DFT results

1. Hf2ZrTiN4 in Pmmm: HSE06 hybrid DFT V/N 11.1 Å³ per atom
2. ordered SrZnInAl$_{1.5}$Ga$_{0.5}$ in C2: DFT (PBEsol) formation energy from the elements -0.29 eV/atom